HSE12s gives a neutral Zn vacancy (site 1 of 2) in Ca5AuZn4 in P4/mmm (40-atom cell) a DOS within ~0.4 eV of EF of 0.589 states/eV per atom.
r2SCAN meta-GGA predicts that Zr4Ti3N7 in P-1 has a DOS within ~0.4 eV of EF of 0.377 states/eV per atom.
HSE06 hybrid DFT gives Zr substituting for Y in LaYAgZn in P4mm (1 in 8) a DOS within ~0.4 eV of EF of 0.729 states/eV per atom.
HSE06 hybrid DFT gives Al3TiTa11C9 in No. 8 (two solute atoms far from each other) a DOS within ~0.4 eV of EF of 0.241 states/eV per atom.
LDA+SOC gives Cu substituting for Pt in fluorite-type PtSn2 in Fm-3m (25% Cu) (remark: doubtful) a DOS within ~0.4 eV of EF of 0.414 states/eV per atom.
DFT (PBEsol) gives a neutral Fe-on-V antisite in V2FePt6 in P-62m (27-atom cell) (remark: not the ground state) a DOS within ~0.4 eV of EF of 0.849 states/eV per atom, a spin polarization near EF of -9.74 %, a net spin magnetic moment per cell of 11.21 Bohr magnetons and a highest spin moment of any atom of 2.868 Bohr magnetons.
HSE06 hybrid DFT predicts that a neutral titanium-on-hafnium antisite defect in TiHfN in No. 12 (periodic cell with 36 atoms) has a DOS within ~0.4 eV of EF of 0.483 states/eV per atom.
r2SCAN+D3(BJ) gives a niobium dopant on a silver site in α′-InAg3 (substitution level 1/24) a DOS within ~0.4 eV of EF of 0.304 states/eV per atom.
r2SCAN meta-GGA gives a ruthenium dopant on a rhodium site (site 1 of 3) in Rh4LaSr2Sb3 in No. 21 (substitution level 1/12) a DOS within ~0.4 eV of EF of 0.567 states/eV per atom.
DFT (PBEsol) gives a neutral carbon vacancy in Y6C2N in No. 12 (periodic cell with 36 atoms) (remark: doubtful: the average over energy may be far from the value at the Fermi level itself, and can even change the other way) a DOS within ~0.4 eV of EF of 0.880 states/eV per atom.
r2SCAN meta-GGA predicts that a neutral magnesium vacancy in Y2MgN in No. 194 (periodic cell with 32 atoms) has a DOS within ~0.4 eV of EF of 0.816 states/eV per atom.
DFT (PBEsol) predicts that a neutral W vacancy in VWMoRu in F-43m (32-atom cell) has a DOS within ~0.4 eV of EF of 0.808 states/eV per atom.
r2SCAN meta-GGA predicts that Al2Ga6N7P in No. 156 has a DOS within ~0.4 eV of EF of 0.043 states/eV per atom.
DFT (PBEsol) predicts that Pd6PtSc in No. 123 has a DOS within ~0.4 eV of EF of 1.161 states/eV per atom.
mBEEF predicts that Mg3Y3IrPt2 in P31m has a DOS within ~0.4 eV of EF of 0.643 states/eV per atom.
r2SCAN+rVV10 predicts that SnLaO in No. 129 has a DOS within ~0.4 eV of EF of 0.233 states/eV per atom.
r2SCAN+SOC gives a molybdenum dopant on a rhodium site (12-fold site) in Al5Rh2 in No. 194 (substitution level 1/8) a DOS within ~0.4 eV of EF of 0.300 states/eV per atom.
DFT (PBEsol) predicts that W substituting for Sc (site 2 of 2) in Sc6As5Te in C2/m (1 in 18) has a DOS within ~0.4 eV of EF of 0.294 states/eV per atom.
r2SCAN meta-GGA predicts that Ga5AlAgSr in No. 99 has a DOS within ~0.4 eV of EF of 0.269 states/eV per atom.
DFT (PBEsol) predicts that a scandium dopant on a hafnium site (site 1 of 2) in ZrHf3C4 in No. 123 (substitution level 1/12) has a DOS within ~0.4 eV of EF of 0.168 states/eV per atom.
r2SCAN+rVV10 predicts that an arsenic dopant on a manganese site in orthorhombic Al6Mn (substitution level 1/4) has a DOS within ~0.4 eV of EF of 0.382 states/eV per atom.
DFT-LDA predicts that Sn2S3Te in No. 1 has a DOS within ~0.4 eV of EF of 0.185 states/eV per atom.
r2SCAN meta-GGA predicts that Al2CoIr2VTi2 in No. 115 has a DOS within ~0.4 eV of EF of 0.195 states/eV per atom, a spin polarization near EF of 53.72 % and a highest spin moment of any atom of 2.257 Bohr magnetons.
DFT (PBEsol) predicts that N substituting for Te in rock-salt GaTe in Fm-3m (1 in 16) has a DOS within ~0.4 eV of EF of 0.374 states/eV per atom.
HISS predicts that a neutral interstitial oxygen atom in Sn6Ag12Au in No. 148 (periodic cell with 38 atoms) has a DOS within ~0.4 eV of EF of 0.258 states/eV per atom.
HSE12s predicts that a neutral Au vacancy in Mg2AuAg in P4/mmm (32-atom cell) has a DOS within ~0.4 eV of EF of 0.248 states/eV per atom.
DFT-LDA predicts that Ca6FeN5 in P63/mcm has a DOS within ~0.4 eV of EF of 0.247 states/eV per atom, a spin polarization near EF of 60.46 % and a highest spin moment of any atom of 2.217 Bohr magnetons.
TM predicts that W2Au10ZnPd3 in Amm2 has a DOS within ~0.4 eV of EF of 0.669 states/eV per atom.
WC gives Co4Cu in P-6m2 a DOS within ~0.4 eV of EF of 0.979 states/eV per atom, a spin polarization near EF of -42.48 % and a highest spin moment of any atom of 1.561 Bohr magnetons.
r2SCAN+SOC predicts that a germanium dopant on a tin site in SnAg3Se3 in No. 148 (substitution level 1/4) (remark: doubtful: the cells may differ in a second way, such as a distortion that only some of them made, so their differences needn't come from the stated change) has a DOS within ~0.4 eV of EF of 0.218 states/eV per atom.
HSE06 hybrid DFT predicts that neutral interstitial selenium in PdTeSe in No. 11 (periodic cell with 48 atoms) has a DOS within ~0.4 eV of EF of 0.386 states/eV per atom.
DFT (PBEsol) predicts that a neutral cobalt-on-plutonium antisite defect in Co2PuSi2 in No. 69 (periodic cell with 30 atoms) has a DOS within ~0.4 eV of EF of 1.503 states/eV per atom, a spin polarization near EF of 15.29 %, a net spin magnetic moment per cell of 4.67 Bohr magnetons and a highest spin moment of any atom of 4.642 Bohr magnetons.